Q: What does r2SCAN+rVV10 give for K3Al2Bi3 (space group Cmcm)?
A: The number of 3p electrons per potassium atom in filled states is 6.0, the band center ε_3p − E_VBM of occupied K states is -14.96 eV, the number of 3p electrons per aluminum atom in filled states is 1.9, the number of 6s electrons per bismuth atom in filled states is 1.7, the band center ε_6s − E_VBM of occupied Bi states is -10.50 eV and the number of 6p electrons per bismuth atom in filled states is 4.0.

Task: estimate the r2SCAN+rVV10 result for MnSb2S4 (space group C2/m).
Answer: number of 3d electrons per manganese atom in filled states 5.3, band center ε_3d − E_VBM of occupied Mn states -2.84 eV, number of 5s electrons per antimony atom in filled states 1.9, band center ε_5s − E_VBM of occupied Sb states -8.68 eV, number of 5p electrons per antimony atom in filled states 2.4 and number of 3p electrons per sulfur atom in filled states 4.7

Task: estimate the DFT (r2SCAN) result for Zr₃HfSc₄N₈ (space group R3̄m, No. 166).
Answer: electric field gradient Vzz at Hf -1.35 ×10²¹ V/m², asymmetry parameter of the electric field gradient at Hf 0.00, abs(CQ) for Hf 110 MHz, highest-frequency Hf NQR line 23.6 MHz, electric field gradient Vzz at Zr 0.44 ×10²¹ V/m² and asymmetry parameter of the electric field gradient at Zr 0.95

Q: What does r2SCAN with spin–orbit coupling give for Hg₂CaCl₆ (space group P1̄, No. 2)?
A: The magnitude of the valence-band spin splitting is 0.00 meV, the spin-splitting parameter α of the valence band is 0.00 eV Å, the magnitude of the conduction-band spin splitting is 0.00 meV and the conduction-band spin-splitting constant α is 0.00 eV Å.